1. Fe5Si (P-3m1): WC energy of formation -0.24 eV/atom
2. Mn2Fe3Co3 (R-3m): GGA-PBEsol (remark: doubtful) energy of formation 0.05 eV/atom
3. C₆BrI₂N₃O₆ (C2): HSE06+D3(BJ) (remark: doubtful: it includes the strain energy of another functional's geometry) energy of formation 0.08 eV/atom
4. Zr4N2O5 (I4cm): r²SCAN energy of formation -3.14 eV/atom
5. RePbF₆ (R3̄m): AM05 (remark: doubtful: it includes the strain energy of another functional's geometry) energy of formation -2.02 eV/atom
6. Ga₄NiMn (P4/mmm): r²SCAN energy of formation -0.24 eV/atom
7. Zn₂CdCuO₄ (P3m1): PBEsol+D3(BJ) (remark: doubtful: it includes the strain energy of another functional's geometry) energy of formation -0.99 eV/atom
8. Ni₄Hf₈As₃P (Cm): TM (remark: doubtful: it includes the strain energy of another functional's geometry) energy of formation -0.90 eV/atom
9. Ga₂Cu₄NbSc (P4/mmm): rMS-RPBEl (remark: doubtful: it includes the strain energy of another functional's geometry) energy of formation -0.09 eV/atom
10. Sr3Sc2O6 (I4/mmm): WC energy of formation -3.36 eV/atom
11. Cd₂Ba (Imma): MACE-MPA-0 (machine-learned potential) energy of formation -0.35 eV/atom
12. Ag₂Co (I4/mmm): GGA-PBEsol energy of formation 0.35 eV/atom
13. As₄Se₅ (P2₁/m): rev-vdW-DF2 energy of formation -0.06 eV/atom
14. InBPSb (Pmmm): mBEEF (remark: doubtful: it includes the strain energy of another functional's geometry) energy of formation 1.04 eV/atom
15. Al₄GaY₂Si (Amm2): HSE energy of formation -0.50 eV/atom
16. NbBaO₃ (P6₃/mmc): SevenNet-l3i5 (machine-learned potential) energy of formation -2.72 eV/atom